[BEEF-vdW] Fr2Ni3Te4 (110) surface in No. 69, 8.6 Å film (remark: doubtful: it includes the strain energy of another functional's geometry): surface energy per unit area = 0.50 J m-2
[r2SCAN+D3(BJ)-ATM] SrO2 (100) surface in No. 71, 10.5 Å film: surface energy per unit area = 1.00 J m-2
[hybrid DFT (HSE06)] KBaSb (10-10) surface in No. 194, 10.3 Å film (remark: doubtful: it includes the strain energy of another functional's geometry): surface energy per unit area = 0.80 J m-2
[DFT (PBEsol)] GaAl2P2Sb (100) surface in No. 119, 10.0 Å film: surface energy per unit area = 0.74 J m-2
[DFT (PBEsol)] RuB (110) surface in No. 109, 5.0 Å film: surface energy per unit area = 3.47 J m-2
[HSE12s] NiFe (110) surface in No. 141, 9.9 Å film (remark: doubtful: it includes the strain energy of another functional's geometry): surface energy per unit area = 1.32 J m-2
[DFT (r2SCAN)] CrIr (100) surface in No. 51, 8.3 Å film: surface energy per unit area = 2.63 J m-2
[DFT (PBEsol)] Ir2NiCu2Al5 (010) surface in No. 38, 6.3 Å film: surface energy per unit area = 1.57 J m-2